First-principles data

Formula & Space group & Theory & Result \\
\hline
Y6IrAs2 & P-62m, No. 189 & r2SCAN+rVV10 & first-neighbor distance r(Y–Ir) 2.85 Å; first-neighbor distance r(Y–As) 3.03 Å \\
LiTcO2F4 & P-42_1m, No. 113 & r2SCAN+rVV10 shifted to the HSE06 gap & ordinary refractive index at 589 nm 1.99; refractive index along the c axis at 589 nm 1.96 \\
FrPbBiCl6 & P312, No. 149 & r2SCAN+rVV10 & formation energy per atom -1.5 eV atom⁻¹ \\
Li2ScTiS4 & P2/m, No. 10 & DFT (r2SCAN) & worst-axis ρ_0λ 350 ×10⁻¹⁶ Ω m²; spin polarisation of the current 100 % \\